DFT results

compound	space group	system	theory	result
cubic TiAl2	Fm-3m, cubic	-	SCAN	D(E) averaged from about 0.2 eV below to about 0.2 eV above EF 0.614 states/eV per atom; mean Fermi speed 4.508 10⁵ m/s
WSe2	-	Nb substituting for W in a sheet, 25% Nb	PBEsol	work function 5.37 eV
orthorhombic Sc2Se3 (010) surface	Pnma, orthorhombic	7.6 Å film	HSE06	VBM depth below vacuum 6.70 eV
tetragonal AlCu2Ag2	I4mm, tetragonal	neutral aluminum-on-copper antisite defect (13-fold site), 25-atom cell	PBEsol	average nearest-neighbor outward relaxation at the defect site 0.012 Å; largest displacement magnitude among host-lattice atoms 0.073 Å
tetragonal Al3Co (110) surface	P4/mmm, tetragonal	3.9 Å film	PBEsol	surface energy γ 1.84 J/m²
tetragonal Pb2SSe	P4mm, tetragonal	-	rev-vdW-DF2	lattice parameter a 4.293 Å; unit-cell parameter c 6.072 Å
InGaBi2	P-4m2	-	PBEsol	lattice parameter a 4.784 Å; unit-cell parameter c 4.793 Å
cubic K2Te (111) surface	Fm-3m, cubic	4.8 Å film	PBE	VBM depth below vacuum 3.40 eV
CdCl2-type CoCl2	R-3m	sheet, 2 layers	PBEsol0	VBM depth below vacuum 8.64 eV
monoclinic ZnHgCd3Te5 (010) surface	Cm, monoclinic	4.5 Å film	PBE0@PBE	electron affinity χ 2.81 eV
In2CN	R-3m	neutral N vacancy, 28-atom cell, from the pure elements	SevenNet-l3i5 (machine-learned potential)	E_form -1.87 eV
rhombohedral GaIn3P4	R3m, rhombohedral	neutral lithium at an interstitial site, 32-atom cell, from the pure elements	MACE-MPA-0 (machine-learned potential)	E_form -0.17 eV